DFT results

crystal  symmetry  case  functional  thermopower of the undoped material at 300 K agreed on by both scattering models [μV K⁻¹]
CaAuAs  P63/mmc  temperature: 300  DFT-r2SCAN  10
Bi2SeCl  R-3m  temperature: 300  DFT-r2SCAN  -18